With r²SCAN, we obtain for trigonal CoFeV₆N₈ (P3m1, #156) (remark: the magnetic order is undecided) a net moment of 0.19 μB/atom.
Calculations on hexagonal KHf₂Au₃Ga₃ (P6̄m2, #187) with r²SCAN yield a net moment of 0.00 μB/atom.
With r²SCAN, we obtain for HfSn4O10 (Pmma) a net moment of 0.00 μB/atom.
With r2SCAN+rVV10, we obtain for tetragonal HgS₅ (P4̄b2, #117) a net moment of 0.00 μB/atom.